Simulation summary

We ran r²SCAN on HfTiAs (I4/mmm) (1 + 1 superlattice) and found that its energy of formation is -0.71 eV per atom.
When ordered Sn0.5Ge0.5Se2 (P2221) (superlattice with 4/4 periodicity) is calculated with DD-PBE0, the median energy of the optical transitions is 5.443 eV.
When L12 TiPt3 (Pm-3m) is calculated with HSE06 (remark: doubtful: the average over energy may be far from the value at the Fermi level itself, and can even change the other way), the density of states within about 0.4 eV of the Fermi level is 0.328 states/eV per atom.
We ran LDA on Ni3Bi (Pm-3m) and found that its volume is 13.1 Å³ per atom.
When Zn4TeSSe2 (P2221) (2 + 2 superlattice) is calculated with r²SCAN, the hole mass (harmonic mean over directions) is 0.310 m_e.
When VGeO2 (R-3m) is calculated with PBEsol+DMFT, the largest lasting moment of a d shell in the paramagnet is 1.854 μB, the largest instantaneous moment of a d shell is 2.137 μB and the mass enhancement of the quasiparticles is 7.705.
When Ti4Co (I4/m) is calculated with PBEsol, the volume is 14.8 Å³ per atom.
When TaNb2In (P2/c) (2 + 2 superlattice) is calculated with HSE06, the theoretical band gap is 0.00 eV.
We ran r²SCAN on Cs2TeSeS4 (P1) (remark: doubtful) and found that its static permittivity is 28.2.
When a sheet of MnSeTe is calculated with HSE03 (remark: doubtful), the work function is 4.85 eV.
When TiMn2B (Cmcm) is calculated with PBEsol, the volume is 10.3 Å³ per atom.
When WPtCu (P4/nmm) is calculated with r²SCAN, the energy of formation is -0.15 eV per atom.